## monoclinic Ca5Sb2Te2 (C2/m, No. 12)
hybrid DFT (HSE06) results
theoretical VBM–CBM gap: 1.12 eV

## monoclinic CdCu2GeTe3Se (Cm, No. 8)
HSE06 with spin-orbit coupling results
theoretical VBM–CBM gap: 0.48 eV

## Hf2Y2O7 pyrochlore
hybrid DFT (HSE06) results
theoretical VBM–CBM gap: 4.81 eV

## rhombohedral TaSn15Te16 (R3m, No. 160)
hybrid DFT (HSE06) results
theoretical VBM–CBM gap: 0.00 eV

## hexagonal Hg3Pd2Sc3 (P-62m, No. 189)
DFT (r2SCAN) results
theoretical VBM–CBM gap: 0.00 eV

## monoclinic AlCdAgTe3 (Cm, No. 8)
hybrid DFT (HSE06) results
theoretical VBM–CBM gap: 1.33 eV

## monoclinic Be2ZnTe3 (Cc, No. 9)
hybrid DFT (HSE06) results
theoretical VBM–CBM gap: 2.77 eV

## Li4AlSbO6 (C2)
hybrid DFT (HSE06) results
theoretical VBM–CBM gap: 6.01 eV